low-density amorphous InGaZnO4 (5.24 g/cm³), O atom (bonded to 1 In and 3 Zn at 1.97 to 2.18 Å), undefected host, quenched structure no. 8 / r2SCAN (remark: such values missed their lab check; a learned potential made the glass) / quadrupole coupling C_Q of ¹⁷O: 1.35 MHz / field-gradient asymmetry η: 0.22